IrLa4O7 [C2/m], -3% uniaxial strain along [010] / r²SCAN / longest O bond length in the first coordination shell: 2.542 Å / average Poisson strain: 1.026 %
C15H26O3S [P1], at 1.5 GPa / rVV10 / longest O bond length in the first coordination shell: 1.550 Å / volumetric strain: -9.155 %
brownmillerite Fe2Sr2O5 [Pbcm], -0.8% uniaxial strain along [010] / r²SCAN / longest O bond length in the first coordination shell: 1.949 Å / average Poisson strain: 0.251 %
AsOFCl2 [P21/c], at 4 GPa / r2SCAN+D3(BJ) / longest O bond length in the first coordination shell: 1.617 Å / volumetric strain: -18.61 %
carbon dioxide [Pbcn] / HSE06+D3 / longest O bond length in the first coordination shell: 1.162 Å
zirconium molybdate [C2/m], -1.6% uniaxial strain along [001] / r2SCAN+D3(BJ) / longest O bond length in the first coordination shell: 1.795 Å / average Poisson strain: 0.152 %
ordered Hf0.25Ti0.75O2 [Cm], +1% biaxial strain in the (001) plane / r²SCAN / longest O bond length in the first coordination shell: 2.119 Å / perpendicular strain ε⊥ along the (001) normal: -0.934 %
VTiMnO4 [Cm], +0.8% biaxial strain in the (010) plane / PBEsol / longest O bond length in the first coordination shell: 2.130 Å / perpendicular strain ε⊥ along the (010) normal: -0.605 %
copper(II) oxide [Cmce] / r²SCAN / longest O bond length in the first coordination shell: 1.962 Å
CaMgTi4O10 [Amm2] / HSE06 / longest O bond length in the first coordination shell: 2.138 Å
Cd2Ge3O8 [C2/m], -1.2% uniaxial strain along [100] / r²SCAN / longest O bond length in the first coordination shell: 2.014 Å / average Poisson strain: 0.348 %
Ti2Al2O7 [C2/c], +0.75% uniaxial strain along [001] / r²SCAN / longest O bond length in the first coordination shell: 1.963 Å / average Poisson strain: -0.087 %
alpha-lead(IV) oxide [Pbcn] / r²SCAN / longest O bond length in the first coordination shell: 2.240 Å
C6H14F2N2O10Sn2 [P-1] / r2SCAN+rVV10 / longest O bond length in the first coordination shell: 1.275 Å
C18H10F3NO6S4 [P-1], at 3 GPa / rVV10 / longest O bond length in the first coordination shell: 1.464 Å / volumetric strain: -12.43 %
calcium ferrite-type CaAl2O4 [Pnma] / r²SCAN / longest O bond length in the first coordination shell: 1.988 Å
niobium(V) oxide [Pmma], +1% biaxial strain in the (001) plane / r²SCAN / longest O bond length in the first coordination shell: 2.125 Å / perpendicular strain ε⊥ along the (001) normal: -0.569 %
IrBaO2 [Cmcm], +2% biaxial strain in the (010) plane / r²SCAN / longest O bond length in the first coordination shell: 2.034 Å / perpendicular strain ε⊥ along the (010) normal: -1.322 %
PdO2F [C2221], +1.5% biaxial strain in the (010) plane / r²SCAN / longest O bond length in the first coordination shell: 1.314 Å / perpendicular strain ε⊥ along the (010) normal: -0.623 %
BiAg5O5 [C2/m], +0.8% biaxial strain in the (001) plane / r²SCAN / longest O bond length in the first coordination shell: 2.437 Å / perpendicular strain ε⊥ along the (001) normal: -0.922 %
KO [Cmce], -1.5% uniaxial strain along [100] / HSE06 / longest O bond length in the first coordination shell: 1.491 Å / average Poisson strain: 0.439 %
strontium pyrotantalate [Cmc21], +0.75% uniaxial strain along [010] / r²SCAN / longest O bond length in the first coordination shell: 2.164 Å / average Poisson strain: -0.121 %
montroydite (HgO) [Pnma] / r2SCAN+D3(BJ) / longest O bond length in the first coordination shell: 2.063 Å
C2H2N4O12 [P21/c], +1.2% biaxial strain in the (010) plane / r2SCAN+D3(BJ) / longest O bond length in the first coordination shell: 1.477 Å / perpendicular strain ε⊥ along the (010) normal: -0.667 %